DFT results

HISS predicts that interstitial O near the interface of orthorhombic Hf0.5Zr0.5O2(100) on amorphous Al2O3 (4.1 Å into the amorphous Al2O3 from interface 1, bonded to 3 Al at charge 0, bonded to 3 Al at charge -2) (remark: one site in one model; a metastable level in HSE06; the defect moves or rebonds away from this site; its depth differs with its charge; the same calculation in HSE06 missed its lab check) has a (0/-1) charge transition level above the VBM of orthorhombic Hf0.5Zr0.5O2 of 3.45 eV.
DFT (r2SCAN) predicts that O_i near the o-Hf0.5Zr0.5O2(100)/a-SiO2 interface (0.4 Å into the orthorhombic Hf0.5Zr0.5O2 from interface 1, bonded to 1 Hf + 2 O at charge +2, bonded to 1 Hf + 1 Si + 1 Zr at charge -2) (remark: one site in one model; the defect moves or rebonds away from this site; its depth differs with its charge; the same calculation in HSE06 missed its lab check) has a (+1/0) charge transition level above the VBM of orthorhombic Hf0.5Zr0.5O2 of 0.45 eV.